pristine NiAl (110) facet, surface Al atom (bonded to 6 Ni and 2 Al, and to N of the adsorbate; 0.2 Å above the adsorbate-free surface's top heavy atom) beside intact adsorbed tBuNH2, adsorbate coverage of 1.08 per nm² by r²SCAN+rVV10 → length of the shortest aluminum–nickel bond 2.50 Å, longest Al-Ni bond distance 2.72 Å, bonded Al–Al distance 2.89 Å, length of the Al-N bond to the adsorbed species 2.10 Å